Computed values

Task: estimate the r2SCAN meta-GGA result for K$_{2}$PdH$_{6}$ (Fm$\bar{3}$m) (using the Rb$_{2}$PdH$_{6}$ cell parameters) (remark: without LO-TO splitting).
Answer: highest-frequency Γ mode without LO–TO splitting 1951 cm^-1

In experiments on Ag2ZnGeS4 (I-42m), the band gap is 2.5 eV (tetragonal).
Task: estimate the r²SCANh result for stannite Ag2ZnGeS4.
Answer: computed lowest direct band-gap energy E$_{dir}$ 1.699 eV

Q: What does SevenNet-l3i5 (machine-learned potential) give for YLu3Zn2In2 (I4mm) (remark: doubtful: it relaxed to a cell whose proportions differ from the given one's by over 8%)?
A: The incompressibility is 61 GPa.

Q: What does DFT (PBEsol) give for AgAlSe$_{2}$ (R$\bar{3}$m) (using the AgAlS$_{2}$ cell parameters) (remark: doubtful: two programs disagree under PBEsol)?
A: The extraordinary minus ordinary refractive index is 0.206.